Formula	Case	Theory	Remark	⁷¹Ga NMR quadrupolar coupling parameter C_Q [MHz]
a-InGaZnO4 at a low density of 4.75 g/cm³	Ga atom (bonded to 4 O; 3.33 Å from the defect) at an O vacancy (charge 0; the missing O was bonded to 1 In, 1 Ga and 1 Zn; nearest metals Ga at 1.5 Å, In at 1.9 Å, Zn at 2.2 Å, Ga at 3.3 Å and Ga at 3.4 Å)	HSE06 on r2SCAN geometries	such values missed their lab check; a learned potential made the glass	15.3